Computed values

formula; space group; method; remark; energy relative to the composition-weighted average of Zn2SeTe and Hg2SeTe in their P3m1 forms [meV/atom]
ZnHg7Se4Te4; P3m1, no. 156; PBEsol+D3(BJ); doubtful: it includes the strain energy of another functional's geometry; 8.433